{"formula": "single oxygen vacancy near the interface between (100)-oriented orthorhombic Hf0.5Zr0.5O2 and the amorphous SiO2 beneath it", "case": "0.6 Å into the amorphous SiO2 from interface 1, total charge +1, reaction: H in the O vacancy → the vacancy + H on a nearby anion", "xc": "HISS", "remark": "one path at one site in one model; not checked against measurements", "activation energy of the forward reaction [eV]": 2.51, "reverse activation energy [eV]": 0.44, "reaction energy (negative = exothermic) [eV]": 2.07}
{"formula": "surface reaction RhCl(PF3)2* + Al* ⟶ Rh(PF3)2* + AlCl* on the Rh(211) slab", "xc": "r²SCAN+rVV10//rev-vdW-DF2", "remark": "the same calculation in rev-vdW-DF2 missed its lab check; a bond is so stretched that an adsorbate may be little more than its pieces; the barrier may be far too high, as the path may not begin at the reactant's lowest pose; only an estimate, as no saddle converged; the slab's lower magnetic state isn't used", "reaction barrier referenced to the separately adsorbed reactants [eV]": 0.43}
{"formula": "the gas-phase dissociative ionization e⁻ + HfF(NH2) → HfF⁺ + NH2 + 2 e⁻", "xc": "B2GP-PLYP-D3(BJ)//ωB97X-D3(BJ)", "remark": "not checked against measurements; the spin-orbit correction may lower a closed shell slightly too much", "thermochemical threshold at 0 K [eV]": 11.58}
{"formula": "antiperovskite Sc3TlC", "case": "r2SCAN structure", "xc": "r²SCAN+SOC + Boltzmann transport with a constant relaxation time", "remark": "the same calculation in r2SCAN missed its lab check on Hall coefficients for a constant mean free path; its Fermi surface is small, so slight doping could change this greatly", "low-field Hall coefficient R0 at T = 295 K [×10⁻¹⁰ m³/C]": -101}